First-principles data

Crystal & Case & Theory & Electronic DOS in a window of about ±0.2 eV centered on the Fermi energy [states/eV per atom] \\
\hline
Ag8Au3 & film with its surfaces parallel to the (100) planes, ~9 Å thick ({510} of the parent cubic lattice) & OFR2 & 0.289 \\